Computed values

At the PBEsol (partly with r2SCAN force constants) + T-matrix and Boltzmann transport level, a substitutional Sb impurity at the Ga site in zinc indium gallium oxide (ZnInGaO₄) (space group R3m) (direction-averaged, ordered cell, neutral charge state, n_def = 1×10^20 cm^-3) (remark: the same calculation in r2SCAN missed its lab check; the real, disordered material conducts heat much less well; probably a little high, from the phonon mesh) shows a reduction of the lattice thermal conductivity at 300 K of 32 % and an added thermal resistivity at 300 K of 20 m K/kW.
At the scalar-relativistic Hartree-Fock level, an isolated La⁰–Lu⁰ atom pair (lowest electronic state found, relative to the separated-atom limit) (remark: not checked against measurements) shows an interaction energy (0.9 Å apart) of 476.7 eV, an interaction energy (1 Å apart) of 306.4 eV, an interaction energy (1.1 Å apart) of 200.3 eV, an interaction energy (1.2 Å apart) of 133.8 eV, an interaction energy (1.3 Å apart) of 90.20 eV and an interaction energy (1.4 Å apart) of 61.56 eV.
According to scalar-relativistic ωB97M-V, an isolated Ne⁰–Mn⁰ atom pair (spin treatment: unrestricted, state: lowest found) (remark: unlike r2SCAN's) has a net number of unpaired spins (0.3 Å apart) of 1, a net number of unpaired spins (0.45 Å apart) of 1 and a net number of unpaired spins (0.8 Å apart) of 1.
At the PBEsol + Landauer transport level, a melt-quenched MoO₂ interlayer about 7 Å thick between bcc Mo(110) electrodes (energetically most favorable of 3 small supercell samples, bottom-to-top layer order, in-plane alignment with close-packed rows parallel) (remark: the same calculation in r2SCAN missed its lab check on sharp joins of pure metals; a learned potential made the glass; the film has reacted with the leads; its magnetic state is unsure) shows a specific resistance of one spin channel alone (spin up) of 12.7 fΩ m² and a specific resistance of one spin channel alone (spin down) of 11.9 fΩ m².